DFT results

crystal  space group  method  result
Hf4PdCu  Cmmm  DFT-r2SCAN  crystallographic density D_x 12.90 g cm⁻³; energy relative to competing phases 6 meV per atom; energy of cohesion 5.90 eV atom⁻¹; DOS at the Fermi level 0.61 per eV per atom
Cs3In2Bi2  Immm  r2SCAN+rVV10  crystallographic density D_x 5.33 g cm⁻³; energy relative to competing phases 45 meV per atom; energy of cohesion 2.26 eV atom⁻¹; DOS at the Fermi level 0.34 per eV per atom
Ti2Be2Ga  Cmmm  DFT-r2SCAN  crystallographic density D_x 4.74 g cm⁻³; energy relative to competing phases 7 meV per atom; energy of cohesion 4.33 eV atom⁻¹; DOS at the Fermi level 0.39 per eV per atom
BiMgO3  P21/c  DFT-r2SCAN  crystallographic density D_x 7.30 g cm⁻³; energy relative to competing phases 117 meV per atom; energy of cohesion 4.24 eV atom⁻¹